Simulation summary

Compound, Symmetry, Case, Theory, Remark, Result
splitting of adsorbed Al(N(CH₃)₂)2F into surface-bound Al(N(CH₃)₂)2 and one fluorine adatom on the aluminum-terminated (101̄1) face of Ni₂Al₃, -, -, optB88-vdW//rev-vdW-DF2, this method puts whole depositions too far uphill, "surface reaction energy ΔE, each adsorbate in its own cell 0.56 eV"
Ru(0001) with no preadsorbed species, -, "band of the symmetric stretch of H bonded to Ru and Si (mixed with the antisymmetric stretch of H bonded to Ru and Si; 2 modes per cell) at the reacting site before the step SiH3* → SiH2* + H* (earlier: SiH4 dissociates at its bond to H), cell area 1.0 nm²", PBEsol, "such values missed their lab check in r2SCAN+rVV10; other bonds also changed, which the equation doesn't show", intensity-weighted band center in the harmonic approximation 1788 1/cm
Mg/1T-ZrS₂ monolayer (single adatom), -, -, HSE06//r2SCAN+rVV10, the same calculation in r2SCAN+rVV10 missed its lab check on barriers; the program warned about an electronic state; may depend on the cell and k-mesh, adatom migration barrier for hopping in the most favorable direction 0.698 eV
hydroxylated α-quartz SiO₂(0001) (9.7 geminal silanols/nm²), -, "etch step (*O)2SiCl2 + HCl(g) + H2O(g) → (*O)SiCl3 + *OH + H2O(g) (HCl breaking the Si-O back bond, with H2O as the proton's relay), 1.44 nm² surface cell", r2SCAN+rVV10, -, "slab valence band maximum (VBM) including surface states, relative to vacuum, before reaction -8.15 eV; lowest unoccupied level of the slab relative to the vacuum level before reaction -1.89 eV; vacuum-aligned highest occupied level of the product slab, free of gaseous products -8.04 eV; position of the slab's lowest empty electronic level after the step and loss of any gaseous product (vacuum level set to zero) -1.72 eV"
amorphous InGaZnO4 of low density (5.24 g/cm³), -, "In atom (neighbours O at 2.01, 2.07, 2.10 and 2.11 Å; nearest metal Zn at 3.02 Å; 4.81 Å from the defect) at an O vacancy holding one H (charge 0; as H on metal; the missing O was bonded to 2 In and 2 Zn; nearest metals Zn at 1.8 Å, Zn at 2.0 Å, Ga at 3.3 Å, In at 3.3 Å and In at 3.4 Å)", LAK on r2SCAN geometries, a learned potential made the glass; it may ionize in a larger cell; this form is never the stable one in HSE06, s-channel spin population in the atom's projector augmented-wave sphere 0.002 electrons; p-orbital spin population in the atom's PAW sphere 0.000 electrons; l = 2 spin population in the atom's PAW augmentation sphere 0.000 electrons
Ta(CH3O)5(NH2) adsorbed on N-terminated ε-TaN(10-11), -, -, rev-vdW-DF2, "this method missed its lab check; some starts fell apart, so it may be short-lived", formation energy w.r.t. Ta(s) + CH₄(g) + H₂O(g) + NH₃(g) + H₂(g) -2.49 eV
cubic BAs, F4̄3m, "Crᵢ defect, ground-state configuration along the migration path", PBEsol, not checked against measurements, "relaxation volume for q = +1, EF at the VBM 13.0 Å^3; relaxation volume in charge state +1 with the Fermi level at the conduction band minimum 11.8 Å^3"
IrAl, Pm-3m, "Ni migration by the vacancy mechanism, on Ir's site, paired with a vacancy of Ir", r2SCAN, -, Bader charge on Ni at the saddle point -1.33 e; magnetic moment of Ni at the transition state 0 μB; saddle-point relaxation volume -0.6 Å^3; minimum Ni-Al distance at the transition state 2.28 Å; minimum Ni-Ir distance at the transition state 2.77 Å
aqueous cleavage of the Si-Sb bond of SiH2(OH)-SbH2 (a cluster model of antimony-doped silicon) by HF2⁻ with NH4⁺, -, "reactants plus 3 explicit H2O, preformed etchant complex conc. 1 M, associative mechanism", PBE0-D3(BJ)/SMD//B3LYP-D4, this method missed its lab check, ΔG‡ at 25 °C (maximum rise in G from the reactants or any prior minimum) 49.8 kJ mol⁻¹; log10 of the Eyring rate constant per bond (s⁻¹) at 25 °C and 1 M preassociated etchant 4.1
monoclinic ZrO₂, P2₁/c, "vanadium-for-zirconium substitution, charge +2, spin 1/2, about C1 symmetry, nucleus: V with 6 O at 1.71 to 2.35 Å, part of the defect, 2.86 Å from the atom with the most spin", PBEsol on HSE06 geometries, "a lower, rearranged state exists", ∫(ρ↑ − ρ↓) dV over the atom's Voronoi cell -0.009 electrons
c-Si, -, "Coᵢ defect, charge 0, spin 1/2, about D3d symmetry, nucleus: Si with 4 Si at 2.35 to 2.36 Å, 3.55 Å from the atom with the most spin, mean of 6 alike", PBEsol on HSE06 geometries, not HSE06's ground state; another electronic state than HSE06's; not a gapped ground state in this method; the isotropic part lacks core polarization, isotropic HFCC of ²⁹Si 5.05 MHz; ²⁹Si anisotropic hyperfine parameter b (with A∥ = a + 2b) -0.23 MHz
initially clean Mo(110) with 21.5 H atoms added per nm², -, "recoil ejection of Mo from the surface, θ = 0° kick along the outward normal to Mo, 10.13 eV, anchored by 10 Mo-Mo and 4 Mo-H bonds, 1.17 Å below the highest atom, 0.84 nm² cell, 0 K, single trajectory", r2SCAN molecular dynamics, -, normal kinetic energy of the Mo atom at 13.22 fs 8.59 eV; normal kinetic energy of the Mo atom at 23.97 fs 7.85 eV; normal kinetic energy of the Mo atom at 37.17 fs 6.79 eV; normal kinetic energy of the Mo atom at 52.57 fs 5.55 eV; normal kinetic energy of the Mo atom at 67.97 fs 4.20 eV; normal kinetic energy of the Mo atom at 85.57 fs 2.59 eV
GaN, P6₃mc, "primary N recoil, wurtzite phase, 15.7 eV PKA bonded to 4 Ga, 192 atoms, T = 0 K, launched ~3° off [112̄0] and 38° off the vector to a bonded neighbor, aimed to miss the N atom 3.2 Å ahead by 0.2 Å, one MD run", r2SCAN molecular dynamics, -, number of Ga lattice sites left unoccupied 0.00; number of N lattice sites left unoccupied 1; final count of defect atoms (interstitials + shifted atoms + antisites) 2; number of same-species replacements 0.00; final displacement of the primary knock-on atom 2.5 Å
amorphous InGaO_x (In/Ga = 1/2), -, "In atom (bonded to 5 O; 3.80 Å from the defect) at an O vacancy (charge +2; the missing O was bonded to 1 In and 2 Ga; nearest metals Ga at 2.4 Å, In at 2.5 Å, Ga at 2.5 Å, In at 3.1 Å and Ga at 3.6 Å)", r2SCAN, "not checked against measurements; a learned potential made the glass; includes a lasting rearrangement of the glass; without the cell's charged background, about 0.2 eV higher per unit of positive charge; with the core hole its sign may differ", "In 1s binding energy shift without final-state effects, relative to the In average in the defect-free film 0.12 eV; initial-state In 1s core-level shift (CLS) from the same atom's binding energy in the pristine structure 0.19 eV"
Mo₃Al, Pm3̄n, "Cr₃Si prototype, fully relaxed shear in the (001)[110] slip system", r2SCAN, -, "lowest phonon frequency on a small supercell's q-grid at shear strain γ = 28% (zone-center acoustic modes omitted, negative for an unstable mode) 1.50 THz"
tetragonal GeO₂, -, "nearest-neighbor Si_Ge–V_Ge pair, charge -2, spin 1, about C1 symmetry, nucleus: O with 2 Ge at 1.77 to 1.78 Å, 2.91 Å from the atom with the most spin", DD-PBE0 on HSE06 geometries, -, "isotropic hyperfine interaction with the oxygen-17 nucleus -3.60 MHz; axial component of the ¹⁷O hyperfine tensor, (A∥ − A_iso)/2 -1.63 MHz; ∫(ρ↑ − ρ↓) dV over the atom's Voronoi cell 0.018 electrons"
MoF₆ on the clean wurtzite ZnO(101̄0) surface, -, "non-dissociative adsorption, θ = 0.75 nm⁻²", ωB97M-V//r2SCAN+rVV10, "not checked against measurements; at best metastable, as a reacted form is lower in r2SCAN+rVV10; a bond of the surface opens", adsorption energy (negative if bound) -2.38 eV
one carbon atom introduced into the amorphous Ru₇₂B₂₈ structure, -, "average over simulation cells, zero-point energy not included", RPBE on rescaled r2SCAN geometries, "not checked against measurements; a site's energy may be too low, if the glass itself settled; a most stable site has a host atom moved to another place, and a lower one may have been missed; for H in metallic glasses such barriers are mostly above the measured ones; a learned potential made the glass", diffusion activation energy ED 1.55 eV
hydrolysis of the In–As bond in the InAs cluster model In(OH)₂(H₂O)-AsH₂ by H2O in aqueous solution, -, "1 additional explicit water molecule(s), neat water, hydrolysis pathway", PBE0-D3(BJ)/SMD//B3LYP-D4, this method missed its lab check; a structure keeps a stray imaginary mode; includes the metal's uptake of water; the metal may hold too few waters, "G_rel of the product complex (25 °C, reference: infinitely separated reactants) 65.2 kJ mol⁻¹"
"single Cr atom adsorbed on clean orthorhombic NiSi(010) (Pnma axes, b shortest)", -, -, transition-state theory on rev-vdW-DF2 with r2SCAN+rVV10's prefactor, "the same calculation in r2SCAN+rVV10 missed its lab check on barriers; the adatom is metastable, as it's lower once it enters or rearranges the surface; the thin slab distorts; the surface is metastable, as it has a lower form", Γ_hop per path in the second easiest direction at 25 °C 5.1e-13 s⁻¹; Γ_hop per path in the second easiest direction at 100 °C 5.9e-08 s⁻¹; Γ_hop per path in the second easiest direction at 250 °C 0.035 s⁻¹; Γ_hop per path in the second easiest direction at 400 °C 55 s⁻¹
free pair of neutral lutetium and tantalum atoms, -, lowest-energy electronic solution found, scalar-relativistic r2SCAN, -, energy gap between the two lowest electronic configurations found at 2 Å 0.42 eV; energy gap between the two lowest electronic configurations found at 2.2 Å 0.11 eV
(0001)-oriented wurtzite Zn₀.₆₇Mg₀.₃₃O between short-circuited silicon-terminated NiSi₂(111) electrodes, -, "thickness 8 cation planes, zigzag-ordered alloy, fluorite-type NiSi₂ electrode strained to the film, abrupt single-domain model", LDA on r2SCAN+rVV10 geometries, "not checked against measurements; carriers spilled into the film in r2SCAN+rVV10, so barriers and fields reflect a pinned band edge, not the interface", out-of-plane electric field in the film (negative when opposite to the polarization) -0.1 MV/cm
BF₃ on clean InP(110), -, "non-dissociative adsorption, θ = 0.68 nm⁻²", r2SCAN+rVV10, this method missed its lab check, adsorption energy (negative if bound) -0.85 eV
TiAl, P4/mmm, "L10 structure, in tension along [110], other stresses relaxed", r2SCAN, -, ε_trans along [001] at ε_axial = +1% -0.4 %; ε_trans along [001] at ε_axial = +2.5% -1.0 %; ε_trans along [001] at ε_axial = +5% -2.2 %